Ca3MgCu2 in P4/mmm, #123, -1% biaxial strain in the (100) plane
functional: PBEsol
remark: without LO-TO splitting
highest zone-center phonon: 214 cm-1

PbGe7 in I-42m
functional: r2SCAN
remark: without LO-TO splitting
highest zone-center phonon: 279 cm-1